Calculated properties

compound & space group & method & remark & alloy formation enthalpy from the F$\bar{4}$3m parent compounds MgTiIrAl and MgHfIrAl [meV per atom] \\
\hline
Mg3HfTi2Ir3Al3 & Imm2 & DFT (LDA) & doubtful: it includes the strain energy of another functional's geometry & 2.033 \\